First-principles data

At the DFT (r2SCAN) level, interstitial Au in YAl3N4 (Cm) shows a volume that one added Au atom takes up of 28.2 Å³ and a change of the cell's net moment with one Au atom added of 1 μB.